{"compound": "BiSbSSeTe", "space_group": "Pm", "method": "HSEsol", "remark": "doubtful: it includes the strain energy of another functional's geometry", "ΔH_mix relative to Sb₂SSeTe (Pm) and Bi₂SSeTe (Pm) [meV atom⁻¹]": -3.088}